{"compound": "FeB-type zirconium monogermanide", "system": "(1 1 0) surface", "method": "r2SCAN+rVV10", "work function [eV]": 3.71}
{"compound": "orthorhombic Sn11ReO24", "space_group": "Pmmm, No. 47", "method": "r2SCAN", "modulus of rigidity [GPa]": 98, "E [GPa]": 254}